First-principles data

Formula; Symmetry; System; Functional; Average outward movement of the atoms coordinating the defect site [angstrom]; max. displacement of host atoms [angstrom]
NbV₃O₈; Cmmm; neutral vanadium-site vacancy (v_V) (site 1 of 2), 24-atom cell; PBEsol; 0.151; 0.217
In₃AlAs₄; Pmm2; neutral Al on the In site (Al_In) (site 1 of 2), 32-atom cell; PBE; -0.144; 0.146
TaWMoP₃; P3m1; neutral W-site vacancy (V_W), 24-atom cell; PBEsol; -0.083; 0.091
4H-germanium; P6₃/mmc; neutral vacancy (V_Ge) (site 2 of 2), under -3% of biaxial strain in the (0001) plane, 32-atom cell; PBE; -0.436; 0.457